Simulation summary

## Ca1 Ge2 Na5 Rh2 (P4mm)
r²SCAN, for the best-conducting or the mean polarisation results
lowest plasmon energy ħω_p (highest-conductivity or averaged polarization): 6.61 eV

## Zr2AlC MAX phase (P6_3/mmc)
r²SCAN, for the best-conducting or the mean polarisation results
lowest plasmon energy ħω_p (highest-conductivity or averaged polarization): 16.78 eV

## Ba1 Mg1 Na2 P1 (P4/nmm)
r²SCAN+rVV10, for the best-conducting or the mean polarisation results
lowest plasmon energy ħω_p (highest-conductivity or averaged polarization): 9.61 eV

## half-Heusler MgPdSb (F-43m), wavelength: 633, thickness: 10
PBE, for the best-conducting or the mean polarisation results
lowest plasmon energy ħω_p (highest-conductivity or averaged polarization): 1.90 eV

## Ba1 H2 Rh1 (P4/mmm), wavelength: 633, thickness: 10
r²SCAN+rVV10, for the best-conducting or the mean polarisation results
lowest plasmon energy ħω_p (highest-conductivity or averaged polarization): 10.94 eV
threshold energy for interband transitions to give ε″ = 1 (most conductive or averaged polarisation): 0.68 eV

## NiAs-type CuSn
r²SCAN, for the best-conducting or the mean polarisation results
lowest plasmon energy ħω_p (highest-conductivity or averaged polarization): 14.45 eV

## C1 Mo2 Si1 V1 (Cmcm)
r²SCAN, for the best-conducting or the mean polarisation results
lowest plasmon energy ħω_p (highest-conductivity or averaged polarization): 23.70 eV

## P1 Ta1 V1 (I4/mmm), wavelength: 450, thickness: 10
PBEsol, for the best-conducting or the mean polarisation results
lowest plasmon energy ħω_p (highest-conductivity or averaged polarization): 22.15 eV

## Al1 Nb2 Pt1 (Fm-3m)
r²SCAN, for the best-conducting or the mean polarisation results
lowest plasmon energy ħω_p (highest-conductivity or averaged polarization): 18.38 eV

## TiPdSb (F-43m)
r²SCAN, for the best-conducting or the mean polarisation results
remark: above a zero of ε1 at 0.84 eV that is too damped to count
lowest plasmon energy ħω_p (highest-conductivity or averaged polarization): 14.63 eV

## LaAgBi2 (P4/nmm), wavelength: 633, thickness: 10
r²SCAN, for the best-conducting or the mean polarisation results
lowest plasmon energy ħω_p (highest-conductivity or averaged polarization): 12.07 eV

## Hg2 Sr1 Tl1 (Fm-3m), wavelength: 532, thickness: 10
PBEsol, for the best-conducting or the mean polarisation results
lowest plasmon energy ħω_p (highest-conductivity or averaged polarization): 6.78 eV